r²SCAN run on Al3Si (Pm-3m), (100) surface finished: surface energy = 0.86 J/m²
r2SCAN (on a learned potential's structures, which DFT didn't relax again where its forces were small, with any size correction from that potential's own relaxations) run on Bi2O3 (R-3, No. 148), ion: Cu, by: interstitial, directions: 1 finished: diffusion barrier of interstitial copper along the most favourable path = 1.21 eV
GGA-PBEsol run on B4Cd2Ti3 (P-3m1, No. 164) finished: magnetization M = 0.00 μ_B/atom
r²SCAN run on Al2CdP4Si (Cmc2_1, No. 36), neutral Cd vacancy defect finished: vacancy-induced change in total magnetic moment = 1.47 Bohr magnetons
r²SCAN run on Fe5Ga (Cmmm, No. 65) finished: density = 7.99 g/cm³, E_hull (compound itself excluded from the hull) = 23 meV per atom, cohesive energy (E_coh) = 4.43 eV/atom, DOS at EF = 0.52 per eV per atom
r²SCAN run on NaGa3O5 (C2/m) finished: heat of formation = -2.06 eV/atom
r2SCAN+rVV10 run on Ba2MgMoO6 (Fm-3m) finished: heat of formation = -2.98 eV/atom
r²SCAN run on C9Ca2Ta4Zr4 (R-3m, No. 166) finished: magnetization M = 0.00 μ_B/atom